Calculated properties

Q: What does MVS give for AuAlS2 (space group I-42d)?
A: The computed band gap is 1.90 eV.

Q: What does MN15 give for Zn₃CdTeSe₃ (space group No. 6)?
A: The computed band gap is 2.81 eV.

Q: What does HSE06 hybrid DFT give for ScBiSb2Te6 (space group R3m)?
A: The computed band gap is 0.82 eV.

Q: What does GGA-PBEsol give for InLu₃S₆ (space group No. 146) (on the lattice of Y3InS6)?
A: The computed band gap is 1.69 eV.

Q: What does HSE06 hybrid DFT give for Bi₃Sr₆IBr₂ (space group No. 12)?
A: The computed band gap is 1.30 eV.

Task: estimate the HSE06 hybrid DFT result for AgLuSSe (space group No. 166) (+3% biaxial strain in the (11-20) plane).
Answer: computed band gap 2.15 eV

Task: estimate the HSE06 hybrid DFT result for InGa₂Sc₂N₅ (space group No. 71).
Answer: computed band gap 2.42 eV

Q: What does HSE06 hybrid DFT give for AlLiTe₂ (space group No. 156)?
A: The computed band gap is 1.23 eV.